Calculated properties

RbGaCuAs2 (No. 115), under 4 GPa pressure; WC (remark: doubtful); density of states within about 0.2 eV of the Fermi energy 0.196 states/eV per atom
Nb4TiN5 (I4/mmm), +1% biaxial strain in the (100) plane; r2SCAN meta-GGA; theoretical band gap Eg 0.0 eV